Simulation summary

We ran ωB97M-V//ωB97X-D3(BJ) on gaseous InMe(OSiH3)⁻ (anion of: methyl(siloxo)indium) and found that its spin multiplicity of the lowest electronic state is 1.
We ran ωB97M-V//PBE0-D3(BJ) on gaseous IrCl3 and found that its ground-state spin multiplicity, M = 2S + 1 is 3.